Simulation summary

When Sc₂S (P-3m1) (+3.6% strain along [1-100], no Poisson relaxation) is calculated with DFT (r2SCAN), the mean nearest-neighbour distance is 2.571 Å, the d_min(S–first shell) is 2.571 Å and the longest center-to-vertex distance in the S coordination polyhedron is 2.609 Å. We ran hybrid DFT (HSE06) on AgGa₄AlS₈ (P-42m) (cell parameters taken from AgGa₄AlSe₈) and found that its mean nearest-neighbour distance is 2.328 Å and its average distance from the S site to its 3 nearest neighbors is 2.403 Å. We ran DFT (r2SCAN) on TaNb₄ (R-3m) (cell parameters taken from TaMo₄) and found that its mean nearest-neighbour distance is 2.724 Å and its average distance from the Nb site to its 8 nearest neighbors is 2.747 Å. We ran DFT (r2SCAN) on GaVO4 (C2/m) (on the lattice of AlVO4) and found that its mean nearest-neighbour distance is 1.756 Å and its average distance from the Ga site to its 6 nearest neighbors is 1.932 Å.